Calculated properties

crystal; space group; case; method; remark; result
orthorhombic intermetallic V5W3; Cmmm; cell parameters taken from Ta5W3; r²SCAN; -; density of states within about 0.2 eV of the Fermi energy 1.411 states/eV per atom
ZnGeSb; P-3m1; -; HSE; -; "density of states within about 0.2 eV of the Fermi energy 0.141 states/eV per atom; second-order elastic constant C11 103.0 GPa; second-order elastic constant C12 53.37 GPa; second-order elastic constant C13 2.47 GPa; second-order elastic constant C33 31.21 GPa; second-order elastic constant C44 -19.61 GPa"
hexagonal Pd6GeSi2; P-62m; -; OFR2; -; density of states within about 0.2 eV of the Fermi energy 0.200 states/eV per atom
YCoZnAl2; I4mm; -; M11-L; -; density of states within about 0.2 eV of the Fermi energy 0.707 states/eV per atom
TaNbPd; P4/nmm; -; LDA; -; density of states within about 0.2 eV of the Fermi energy 0.754 states/eV per atom
Sr2BiBr2; I4/mmm; -; AM05; doubtful; density of states within about 0.2 eV of the Fermi energy 0.587 states/eV per atom
hexagonal intermetallic Zr3PtRh2Zn3; P-62m; cell parameters taken from Zr3PtNi2Zn3; TM; -; density of states within about 0.2 eV of the Fermi energy 0.671 states/eV per atom
tetragonal Ta2Se (tantalum selenide); P4/nmm; ε_[100] = +0.8%, uniaxial; r2SCAN-L; -; density of states within about 0.2 eV of the Fermi energy 0.621 states/eV per atom